crystal	space group	case	theory	result
TaCrB3	Cmcm, No. 63	non-spin-polarized	DFT (PBE)	formation energy -0.60 eV/atom
TlCrCl3	Pnma, No. 62	-	r2SCAN+U+rVV10	density 4.96 g/cm³; energy above competing phases -13 meV/atom
AgTcCl6	R-3, No. 148	-	r2SCAN+rVV10	net magnetic moment 0.25 μB/atom
Sr3Cr2O8	C2, No. 5	double counting: following, kelvin: 600	PBEsol+DMFT at 600 K	magnetic ions' share of the states at the poorer edge of that gap 0.0 %
CoHfF6	P-1, No. 2	-	r2SCAN+U	density 6.52 g/cm³; energy above competing phases 34 meV/atom
Cs9Ni8O17	P1, No. 1	-	r2SCAN+U	density 4.29 g/cm³; energy above competing phases 50 meV/atom
Ti2CN	R-3m	-	DFT (r2SCAN)	net magnetic moment 0.00 μB/atom
TaOF3	I4/m	-	hybrid DFT (HSE06)	theoretical band gap 5.81 eV
CsSrF3	Im-3, No. 204	-	DFT (r2SCAN)	formation energy -3.67 eV/atom
Ti6Ag2In	I4/mmm, No. 139	non-spin-polarized	DFT (r2SCAN)	shear modulus 56 GPa; Young's modulus 144 GPa
MnAu2Zn	Fm-3m, No. 225	-	DFT (PBE)	density 13.11 g/cm³; energy above competing phases 18 meV/atom; cohesive energy 2.91 eV/atom; states at Fermi level 0.43 per eV per atom
FeAl3O6	R-3	-	r2SCAN+U	theoretical band gap 2.40 eV
Cs2PbSn	C2/c	-	DFT (r2SCAN)	theoretical band gap 1.11 eV
Y6OsI10	P-1	-	r2SCAN+rVV10	net magnetic moment 0.00 μB/atom
Cs3TlPb4	Pmmn	-	DFT (r2SCAN)	formation energy -0.32 eV/atom
Li2NiO2F	C2/m, No. 12	-	r2SCAN+U	density 4.14 g/cm³; energy above competing phases 7 meV/atom